Computed values

Rb2PdCuF6 in Fm-3m, no. 225 | r2SCAN+rVV10 (remark: doubtful: the cells may be in different spin or electronic states, so their differences needn't come from the stated change) | electronic DOS in a window of about ±0.2 eV centered on the Fermi energy 0.239 states/eV per atom
Ag2InBS4 in I-4, no. 82, on the lattice of Ag2GaBS4 | HSE06 | theoretical bandgap 2.4 eV
CsRb2MgBr5 in Immm, no. 71, +0.75% biaxial strain in the (100) plane | PET-MAD-S 1.6+D3(BJ) (machine-learned potential) | cell volume per atom 37 Å³ per atom
CuHg2AlTe4 in I-42m | HSE06 | theoretical bandgap 1.0 eV